MACE-MPA-0 (machine-learned potential) run on tetragonal HfZrO4 (P-4m2), +2.4% biaxial (001) strain at constant perpendicular cell length finished: E(ε) − E(0) = 22.38 meV/atom, average in-plane stress (σ_xx + σ_yy)/2 (tensile > 0) = 12.38 GPa
DFT (PBEsol) run on trigonal YScAlN3 (P3m1), (10-10) plane strained biaxially by -1.6% finished: E(ε) − E(0) = 7.880 meV/atom, average in-plane stress (σ_xx + σ_yy)/2 (tensile > 0) = -6.970 GPa
PET-OMat-S+D3(BJ) (machine-learned potential) run on monoclinic GaIn2BP4 (Pm), [010], [001] shear strain component = +3% finished: E(ε) − E(0) = 1.755 meV/atom, shear stress = 0.936 GPa
LAK run on tetragonal NbBi (I41md), (001) plane strained biaxially by +1.6% finished: E(ε) − E(0) = 7.881 meV/atom, average in-plane stress (σ_xx + σ_yy)/2 (tensile > 0) = 2.877 GPa
MACE-MPA-0+D3(BJ) (machine-learned potential) run on Sn2GeSiO8 (C2), -1.5% biaxial strain in the (001) plane, other dimensions held finished: E(ε) − E(0) = 0.560 meV/atom, average in-plane stress (σ_xx + σ_yy)/2 (tensile > 0) = -0.369 GPa
GFN1-xTB (tight binding) run on rhombohedral In4PAs2Sb (R3m), (0001) plane strained biaxially by +2% finished: E(ε) − E(0) = 5.674 meV/atom, average in-plane stress (σ_xx + σ_yy)/2 (tensile > 0) = 1.565 GPa
PET-OMat-S (machine-learned potential) run on tetragonal MgLa2Ge2 (P4/mbm), ε_[110] = -1%, uniaxial finished: E(ε) − E(0) = 0.697 meV/atom, σ (uniaxial, tension positive) = -0.803 GPa
SevenNet-0 (machine-learned potential) run on rhombohedral Sc3Al2N5 (R-3m), (11-20) plane strained biaxially by +1% finished: E(ε) − E(0) = 2.661 meV/atom, average in-plane stress (σ_xx + σ_yy)/2 (tensile > 0) = 4.120 GPa
SevenNet-l3i5 (machine-learned potential) run on orthorhombic TaW3Si8 (Pmmm), (001) plane strained biaxially by +3% finished: E(ε) − E(0) = 31.67 meV/atom, average in-plane stress (σ_xx + σ_yy)/2 (tensile > 0) = 11.69 GPa
DFT (PBEsol) run on trigonal Al3As2Sb (P3m1), (0001) plane strained biaxially by +1% finished: E(ε) − E(0) = 2.092 meV/atom, average in-plane stress (σ_xx + σ_yy)/2 (tensile > 0) = 1.362 GPa
r2SCAN meta-GGA run on cubic BaTiO3 (Pm-3m), -1.6% uniaxial strain along [110] finished: E(ε) − E(0) = 3.147 meV/atom, σ (uniaxial, tension positive) = -4.992 GPa
MACE-MPA-0 (machine-learned potential) run on Fe2PtNi (Cmmm), -2% biaxial strain in the (010) plane finished: E(ε) − E(0) = 7.563 meV/atom, average in-plane stress (σ_xx + σ_yy)/2 (tensile > 0) = -4.982 GPa